Simulation summary

Q: What does r2SCAN+SOC give for Sc<sub>4</sub>SiSe<sub>3</sub> (space group I4/mmm, no. 139)?
A: The DOS within ~0.2 eV of E<sub>F</sub> is 0.398 states/eV per atom.

Q: What does vdW-DF-cx give for Hf2Zr2TiN5 (space group I4mm)?
A: The DOS within ~0.2 eV of E<sub>F</sub> is 0.354 states/eV per atom.